| crystal | space group | functional | remark | result |
|---|---|---|---|---|
| MgAg2TiS4 | I-4 | HLE17 | - | harmonic average of the effective mass of holes over crystal directions 1.410 m_e |
| Y2CaO4 | Cmcm | PBEsol | doubtful | harmonic average of the effective mass of holes over crystal directions 1.291 m_e |
| HgCdMg2Se4 | I-4 | r2SCAN | - | harmonic average of the effective mass of holes over crystal directions 0.528 m_e; VRH shear modulus G 16.10 GPa; Hill Young's modulus EH 43.64 GPa; elastic tensor component C11 61.95 GPa; elastic tensor component C12 44.24 GPa; elastic tensor component C13 44.39 GPa |
| Sc3GaN4 | C2/c | r2SCAN | - | harmonic average of the effective mass of holes over crystal directions 0.502 m_e |